Simulation summary

With scalar-relativistic PBE0, we obtain for an isolated Co⁰–Lu⁰ atom pair (lowest electronic state found, head-on collision, by centre-of-mass energy) (remark: not checked against measurements) an apsis of the collision at 1 eV of 1.687 Å, an apsis of the collision at 3 eV of 1.587 Å, an apsis of the collision at 10 eV of 1.433 Å, an apsis of the collision at 30 eV of 1.255 Å, an apsis of the collision at 100 eV of 1.035 Å and an apsis of the collision at 300 eV of 0.835 Å.
With r2SCAN-D4//ωB97X-D3(BJ), we obtain for the gas-phase dissociative ionization e⁻ + tBu-dad → (CH3)2CNCHCHNC(CH3)3 + CH3⁺ + 2 e⁻ (parent molecule: 1,4-di-tert-butyl-1,4-diazabutadiene) a thermochemical threshold at 0 K of 12.50 eV.